Calculated properties

a free-standing (011) film of 8 cation layers cut from polar orthorhombic (Pca21) HfO2, polar axis c, with 1 × (OH⁻ added on the positive face and H⁺ added on the negative face) per 37 Å² cell / PBEsol on r2SCAN+rVV10 geometries (remark: not checked against measurements; sensitive to the arrangement of H) / vacuum level of the positively polarized surface relative to the negatively polarized surface: 1.17 eV
free-standing (011) slab of polar orthorhombic (Pca21) ZrO₂ with 8 cation layers, P ∥ c, 3 NH₃(ads) per face, 38 Å² cell / r2SCAN+rVV10 (remark: not checked against measurements; it may have no barrier to the lower form; some molecules are loosely bound and turn easily; sensitive to the arrangement of H; only metastable) / vacuum level of the positively polarized surface relative to the negatively polarized surface: -0.83 eV
free-standing (101) slab of polar orthorhombic (Pca21) Hf₀.₅Zr₀.₅O₂ with 8 cation layers, polar axis along c, alternating Hf and Zr planes, 4 H₂O adsorbed on each surface and 1 H⁺ transferred from the positive to the negative surface per 37 Å² cell / r2SCAN on r2SCAN+rVV10 geometries (remark: not checked against measurements; some molecules are loosely bound and turn easily; sensitive to the arrangement of H) / vacuum level of the positively polarized surface relative to the negatively polarized surface: 1.33 eV